PBEsol ΔSCF on r2SCAN+rVV10 geometries gives a surface C atom (bonded to 2 H and O, and to O of the adsorbate; 0.1 Å below the adsorbate-free surface's top heavy atom) beside reacted O2 (turned into HO2 (with H from the slab, on C)) on α-cristobalite SiO2(101) with 4.9 OCH3 per nm² (coverage 0.61 per nm²) (remark: its lab check passed, but had no case like this; other products may be lower) a C 1s BE (vs. E_vac of the adsorbate-free surface, one-point calibration to experiment) of 292.65 eV.